Computed values

Within GGA-PBE, Fe2NiC [Cc] (remark: doubtful: it includes the strain energy of another functional's geometry) is found to have a mixing enthalpy with respect to R-3c Ni3C and R-3c Fe3C of 42.69 meV per atom.